Computed values

Calculations on a Na<sub>K</sub> center in KAgCl<sub>3</sub> (C2/c, No. 15) (1 in 6) with DFT-HSE06 yield a theoretical widest gap near the Fermi level of 3.244 eV and a theoretical gap between filled and empty levels of 0.000 eV.
Calculations on a P<sub>As</sub> center (site 2 of 3) in Ga<sub>3</sub>AlAs<sub>3</sub>Sb (R3m, No. 160) (1 in 12) with DFT-HSE06 yield a theoretical widest gap near the Fermi level of 0.702 eV and a theoretical gap between filled and empty levels of 0.702 eV.